amorphous Ga-Zn-O with Ga:Zn = 2:1, Zn atom (bonded to 4 O; 3.55 Å from the defect) at an O vacancy with one H 2.8 Å away (charge -1; as H on metal; the missing O was bonded to 2 Ga and 1 Zn; the metals nearest to the vacant site are Ga at 1.5 Å, Ga at 1.5 Å, Zn at 2.6 Å, Ga at 3.5 Å and Zn at 3.5 Å)
functional: r2SCAN
remark: not checked against measurements; a learned potential made the glass; metals trap two of the electrons; without the cell's charged background, about 0.2 eV higher per unit of positive charge; with the core hole its sign may differ
initial-state Zn 1s binding-energy shift (relative to its element's mean in the defect-free film): -0.23 eV
initial-state Zn 1s binding-energy shift (relative to the same atom without the defect): 0.15 eV

amorphous Ga-Zn-O with Ga:Zn = 1:2, Zn atom (with a share of the trapped electrons; neighbours O at 1.94, 2.00 and 2.21 Å; nearest metal Zn at 2.48 Å; 2.31 Å from the defect) at interstitial H (charge -1; as a hydroxyl; nearest metals Zn at 2.3 Å, Zn at 2.4 Å, Zn at 2.6 Å, Zn at 2.7 Å and Ga at 3.0 Å)
functional: r2SCAN
remark: not checked against measurements; a learned potential made the glass; metals trap two of the electrons, and in HSE06 such forms are almost never as stable as charge +1; includes a lasting rearrangement of the glass; without the cell's charged background, about 0.2 eV higher per unit of positive charge; with the core hole its sign may differ
initial-state Zn 1s binding-energy shift (relative to its element's mean in the defect-free film): 0.34 eV
initial-state Zn 1s binding-energy shift (relative to the same atom without the defect): 0.86 eV

amorphous oxide with a metal composition of In:Ga:Zn = 2:3:1, Zn atom (bonded to 4 O; 3.07 Å from the defect) at an O vacancy holding one H (charge -1; as H on metal; the missing O was bonded to 2 In and 1 Ga; nearest metals In at 1.6 Å, Ga at 2.4 Å, In at 2.4 Å, Ga at 2.8 Å and Zn at 3.1 Å)
functional: r2SCAN
remark: not checked against measurements; a learned potential made the glass; metals trap two of the electrons, and in HSE06 such forms are almost never as stable as charge +1; without the cell's charged background, about 0.2 eV higher per unit of positive charge; with the core hole its sign may differ
initial-state Zn 1s binding-energy shift (relative to its element's mean in the defect-free film): 0.48 eV
initial-state Zn 1s binding-energy shift (relative to the same atom without the defect): 0.35 eV

a-InGaZnO₄, Zn atom (bonded to 4 O; 3.98 Å from the defect) at an O vacancy with one H 2.3 Å away (charge +1; as H on metal; the missing O was bonded to 1 In, 1 Ga and 2 Zn; the metals nearest to the vacant site are Ga at 2.0 Å, Zn at 2.2 Å, Zn at 2.4 Å, In at 3.0 Å and Ga at 3.1 Å)
functional: r2SCAN
remark: not checked against measurements; a learned potential made the glass; without the cell's charged background, about 0.2 eV higher per unit of positive charge; with the core hole its sign may differ
initial-state Zn 1s binding-energy shift (relative to its element's mean in the defect-free film): -0.13 eV
initial-state Zn 1s binding-energy shift (relative to the same atom without the defect): -0.43 eV

amorphous oxide with a metal composition of In:Ga:Zn = 1:1:2, Zn atom (bonded to 4 O; 3.86 Å from the defect) at an O vacancy holding one H (charge -1; as H on metal; the missing O was bonded to 2 In and 2 Zn; nearest metals Zn at 1.9 Å, In at 2.1 Å, Zn at 2.7 Å, In at 3.0 Å and Ga at 3.2 Å)
functional: r2SCAN
remark: not checked against measurements; a learned potential made the glass; metals trap two of the electrons, and in HSE06 such forms are almost never as stable as charge +1; without the cell's charged background, about 0.2 eV higher per unit of positive charge; with the core hole its sign may differ
initial-state Zn 1s binding-energy shift (relative to its element's mean in the defect-free film): 0.26 eV
initial-state Zn 1s binding-energy shift (relative to the same atom without the defect): 0.06 eV

amorphous Ga-Zn-O with Ga:Zn = 5:1, Zn atom (bonded to 4 O; 3.79 Å from the defect) at an O vacancy with one H 2.8 Å away (charge -1; as H on metal; the missing O was bonded to 3 Ga; the metals nearest to the vacant site are Ga at 1.5 Å, Ga at 1.6 Å, Ga at 2.3 Å, Ga at 2.9 Å and Ga at 3.1 Å)
functional: r2SCAN
remark: not checked against measurements; a learned potential made the glass; metals trap two of the electrons; without the cell's charged background, about 0.2 eV higher per unit of positive charge; with the core hole its sign may differ
initial-state Zn 1s binding-energy shift (relative to its element's mean in the defect-free film): -0.22 eV
initial-state Zn 1s binding-energy shift (relative to the same atom without the defect): 0.01 eV

amorphous In-Zn-O with In:Zn = 1:3, Zn atom (bonded to 4 O; 2.87 Å from the defect) at an O vacancy with one H 3.9 Å away (charge -1; as H on metal; the missing O was bonded to 1 In and 3 Zn; the metals nearest to the vacant site are Zn at 1.5 Å, Zn at 1.7 Å, Zn at 1.8 Å, Zn at 2.6 Å and Zn at 2.9 Å)
functional: r2SCAN
remark: not checked against measurements; a learned potential made the glass; metals trap two of the electrons, and in HSE06 such forms are almost never as stable as charge +1; without the cell's charged background, about 0.2 eV higher per unit of positive charge; with the core hole its sign may differ
initial-state Zn 1s binding-energy shift (relative to its element's mean in the defect-free film): -0.27 eV
initial-state Zn 1s binding-energy shift (relative to the same atom without the defect): -0.02 eV

amorphous oxide with a metal composition of In:Ga:Zn = 1:3:2, Zn atom (bonded to 3 O; to 4 O without the defect; 2.40 Å from the defect) at an O vacancy with one H 3.6 Å away (charge -1; as H on metal; the missing O was bonded to 1 Ga and 3 Zn; the metals nearest to the vacant site are Zn at 1.2 Å, Ga at 1.6 Å, Zn at 2.4 Å, Ga at 3.0 Å and Ga at 3.5 Å)
functional: r2SCAN
remark: not checked against measurements; a learned potential made the glass; metals trap two of the electrons, and in HSE06 such forms are almost never as stable as charge +1; without the cell's charged background, about 0.2 eV higher per unit of positive charge; with the core hole its sign may differ
initial-state Zn 1s binding-energy shift (relative to its element's mean in the defect-free film): 0.48 eV
initial-state Zn 1s binding-energy shift (relative to the same atom without the defect): 0.55 eV

amorphous oxide with a metal composition of In:Ga:Zn = 2:1:3, Zn atom (bonded to 4 O; 3.87 Å from the defect) at an O vacancy (charge 0; the missing O was bonded to 1 In, 1 Ga and 2 Zn; nearest metals Zn at 1.6 Å, Zn at 1.6 Å, In at 2.0 Å, Ga at 2.3 Å and Zn at 3.3 Å)
functional: r2SCAN
remark: not checked against measurements; a learned potential made the glass; with the core hole its sign may differ
initial-state Zn 1s binding-energy shift (relative to its element's mean in the defect-free film): -0.03 eV
initial-state Zn 1s binding-energy shift (relative to the same atom without the defect): 0.07 eV

amorphous In-Zn-O with In:Zn = 1:2, Zn atom (bonded to 4 O; to 3 O without the defect; 3.69 Å from the defect) at an O vacancy holding one H (charge +1; as H on metal; the missing O was bonded to 2 In and 1 Zn; nearest metals Zn at 1.8 Å, In at 2.0 Å, In at 2.3 Å, In at 3.2 Å and Zn at 3.5 Å)
functional: r2SCAN
remark: not checked against measurements; a learned potential made the glass; without the cell's charged background, about 0.2 eV higher per unit of positive charge; with the core hole its sign may differ
initial-state Zn 1s binding-energy shift (relative to its element's mean in the defect-free film): 0.57 eV
initial-state Zn 1s binding-energy shift (relative to the same atom without the defect): -0.11 eV

amorphous In-Ga-Zn oxide (In:Ga:Zn = 5:1:6), Zn atom (bonded to 4 O; 2.20 Å from the defect) at an O vacancy (charge +2; the missing O was bonded to 2 In and 2 Zn; nearest metals Zn at 2.2 Å, In at 2.2 Å, Zn at 2.6 Å, In at 2.6 Å and Ga at 3.3 Å)
functional: r2SCAN
remark: not checked against measurements; a learned potential made the glass; without the cell's charged background, about 0.2 eV higher per unit of positive charge; with the core hole its sign may differ
initial-state Zn 1s binding-energy shift (relative to its element's mean in the defect-free film): 0.09 eV
initial-state Zn 1s binding-energy shift (relative to the same atom without the defect): 0.17 eV

amorphous oxide with a metal composition of In:Ga:Zn = 1:1:4, Zn atom (bonded to 4 O; 3.24 Å from the defect) at interstitial H (charge -1; as H on metal; nearest metals In at 1.8 Å, In at 2.1 Å, Zn at 2.2 Å, Zn at 2.4 Å and Zn at 3.2 Å)
functional: r2SCAN
remark: not checked against measurements; a learned potential made the glass; usually not the lowest form at this charge; without the cell's charged background, about 0.2 eV higher per unit of positive charge; with the core hole its sign may differ
initial-state Zn 1s binding-energy shift (relative to its element's mean in the defect-free film): -0.07 eV
initial-state Zn 1s binding-energy shift (relative to the same atom without the defect): -0.11 eV

amorphous In-Zn-O with In:Zn = 1:5, Zn atom (bonded to 4 O; 3.90 Å from the defect) at interstitial H (charge -1; as H on metal; nearest metals Zn at 1.7 Å, Zn at 1.7 Å, Zn at 2.6 Å, In at 2.6 Å and In at 3.3 Å)
functional: r2SCAN
remark: not checked against measurements; a learned potential made the glass; usually not the lowest form at this charge; without the cell's charged background, about 0.2 eV higher per unit of positive charge; with the core hole its sign may differ
initial-state Zn 1s binding-energy shift (relative to its element's mean in the defect-free film): 0.38 eV
initial-state Zn 1s binding-energy shift (relative to the same atom without the defect): 0.23 eV